Pb₃MgS₃Se [R3m] by BEEF-vdW -> harmonic average of the effective mass of holes over crystal directions 0.227 m_e
Zn₇S₂Se₃Te₂ [R3m] by GGA-PBEsol -> harmonic average of the effective mass of holes over crystal directions 0.230 m_e
ordered RbIBr₀.₅Cl₀.₅ [Cm], 1 + 1 superlattice by r2SCAN+D3(BJ) (remark: doubtful) -> harmonic average of the effective mass of holes over crystal directions 2.354 m_e
ordered Ba₀.₅Sr₀.₅ZnOS [P3m1] by MVS -> harmonic average of the effective mass of holes over crystal directions 1.304 m_e
BiAcRb₂S₄ [P2/m] by r2SCAN+SOC -> harmonic average of the effective mass of holes over crystal directions 0.807 m_e
AlCdPS [R3m] by r²SCAN -> harmonic average of the effective mass of holes over crystal directions 0.375 m_e, Hill-averaged shear modulus GH 33.06 GPa, isotropic Young's modulus in the Voigt–Reuss–Hill (VRH) scheme 86.56 GPa, single-crystal elastic constant C11 123.0 GPa, single-crystal elastic constant C12 49.36 GPa
ordered Sc₀.₂₅In₀.₃₇₅Ga₀.₃₇₅N [P3m1] by BLYP -> harmonic average of the effective mass of holes over crystal directions 0.439 m_e
Al6As5Sb [C222] by r²SCAN -> harmonic average of the effective mass of holes over crystal directions 0.253 m_e